Simulation summary

r2SCAN molecular dynamics run on H-passivated Si(111) (one H per top-layer Si) after substitution of Br for H at 2.6 nm⁻², recoil ejection of SiBr from the surface, kick along the outward normal to the group SiBr as a whole, which has 3 Si-Si bonds to the surface and whose Si lies 2.25 Å below the highest atom, 1.15 nm² cell at 0 K (remark: this method missed its lab check on differences between elements' cohesive energies; a weaker kick already tears the group apart; the threshold for a recoil of one of its atoms alone could be quite different) finished: minimum recoil energy for ejection = 18.2 eV, recoil threshold energy normalised by the frozen-atom removal energy = 2.90